According to r²SCAN-D4//ωB97X-D3(BJ), F atom loss from gaseous Mo(CF3)F5 to form Mo(CF3)F4 (remark: not checked against measurements) has a bond dissociation energy (BDE) at 0 K of 3.89 eV. According to LAK on r²SCAN geometries, an O atom (bonded to 2 In, 1 Ga and 1 Zn; 3.25 Å from the defect) at interstitial H (charge -1; as a hydroxyl; nearest metals Ga at 2.5 Å, Ga at 2.6 Å, Ga at 2.6 Å, In at 2.7 Å and Ga at 3.4 Å) in amorphous 1:2:1 indium-gallium-zinc oxide (remark: such values missed their lab check; a learned potential made the glass; metals trap two of the electrons, and in HSE06 such forms are almost never as stable as charge +1; includes a lasting rearrangement of the glass) has an electric quadrupole coupling constant C_Q of the O-17 nucleus of -1.92 MHz. According to HSE06, polar orthorhombic (Pca21) HfO2 with Nd on 18.8% of the cation sites and compensating vacancies on 4.69% of the O sites (stress-free, one quasi-random Hf26Nd6O61 cell, single domain, axis 1 the long one and 3 along the polarization as counted from fluorite) (remark: not checked against measurements; the polar phase is strongly distorted) has an elastic tensor component C44 of 77 GPa, an elastic tensor component C55 of 67 GPa and an elastic tensor component C66 of 87 GPa. According to r²SCAN, a Ga dangling bond (backed by two As and one O) with Mg in place of the Ga near the interface of Al2O3 on Ga-terminated GaAs(001) (0.7 Å into the GaAs from interface 1, the upper cation-terminated (001) face of GaAs against Al2O3) (remark: one site in one model; a metastable level in HSE06; the defect moves or rebonds away from this site; the same calculation in HSE06 missed its lab check) has an E_t − E_v (+2/+1), GaAs of 0.02 eV. According to r²SCAN+rVV10, W5 cluster on Ti(0001) (no chemical reaction with the support) (remark: this method missed its lab check; the slab's magnetism may be an artefact) has an energy of the heaped or upright form less the flat-lying form of 0.80 eV. At the HSE06 level, Al_Si-F_i in low quartz (silicon(IV) oxide) (charge +1, spin 1/2, about C1 symmetry, nucleus: Si with 4 O at 1.60 to 1.62 Å, 3.63 Å from the atom with the most spin) (remark: a lower, rearranged state exists; HSE06, which gave the structure, may spread the hole too far; the isotropic part lacks core polarization) shows an isotropic part of the ²⁹Si hyperfine tensor of 11.2 MHz and a ²⁹Si dipolar hyperfine coupling T (A∥ = a_iso + 2T) of -0.49 MHz. At the ωB97M-V/C-PCM//B3LYP-D4 level, the reaction of Si(NHSiH3)2(OH)-NHSiH3 (Si3N4 cluster model) with two HF in water to break the Si–N bond (associative route in 1 M pre-associated etchant with 3 extra explicit solvent waters, an alternative to the lowest-lying route located) (remark: this method missed its lab check; the vibrations don't confirm a saddle; ωB97M-V's Si-N barriers are far below those from measured etch rates) shows a Gibbs free energy barrier at 25 °C (largest rise from the reactants or any preceding minimum) of 48.1 kJ/mol. At the rev-vdW-DF2 level, SiC adsorbed on Si-terminated t-MoSi2(112) (remark: this method missed its lab check; the surface itself rearranges) shows an E_form (ref. CH4(g), SiH4(g), H2(g)) of 1.32 eV. At the ωB97M-V//ωB97X-D3(BJ) level, the gas-phase dissociation GeMe2(NMe2) → GeMe2 + NMe2 (remark: not checked against measurements; a structure keeps a stray imaginary mode) shows a bond dissociation energy (BDE) at 0 K of 1.94 eV. At the LAK on r²SCAN geometries level, a Zn atom (bonded to 4 O; 3.83 Å from the defect) at an O vacancy (charge +2; the missing O was bonded to 2 Ga and 1 Zn; nearest metals Ga at 1.7 Å, Zn at 1.9 Å, Ga at 1.9 Å, Zn at 3.3 Å and In at 3.3 Å) in amorphous 1:1:2 indium-gallium-zinc oxide (remark: such values missed their lab check; a learned potential made the glass; the structure isn't a minimum in HSE06; includes a lasting rearrangement of the glass) shows a ⁶⁷Zn quadrupole coupling C_Q (eQV_zz/h) of -11.6 MHz. At the r²SCAN level, an H atom (neighbours Ga at 1.62 Å (which has 3 O), Ga at 1.84 Å (3 O); nearest O at 2.83 and 2.90 Å) at an O vacancy holding one H (charge 0; as H on metal; the missing O was bonded to 2 Ga and 1 Zn; nearest metals Ga at 1.8 Å, Ga at 1.9 Å, Zn at 2.6 Å, Ga at 3.5 Å and Zn at 3.6 Å) in amorphous 1:3:2 indium-gallium-zinc oxide (remark: not checked against measurements; a learned potential made the glass; this form is never the stable one in HSE06) shows an isotropic ¹H HFCC of 11.4 MHz, an A_min(¹H) (hyperfine principal value of smallest magnitude) of -0.1 MHz, a principal ¹H hyperfine coupling constant of intermediate magnitude of 0.2 MHz and a ¹H hyperfine coupling tensor principal component (largest in magnitude) of 33.9 MHz. At the ωB97M-V//ωB97X-D3(BJ) level, gaseous Se(SiMe3)2 (name: bis(trimethylsilyl)selenium) (remark: the ion is at best metastable) shows a Si 3p character of the excess-electron orbital in the relaxed anion of 38 %, a Se 4p character of the excess-electron orbital in the relaxed anion of 26 %, a Si 3s character of the excess-electron orbital in the relaxed anion of 16 %, a H 1s character of the excess-electron orbital in the relaxed anion of 6 %, a C 2p character of the excess-electron orbital in the relaxed anion of 6 % and a share of the attached electron's orbital in the relaxed anion not accounted for by the isolated atoms' occupied shells of 5 %.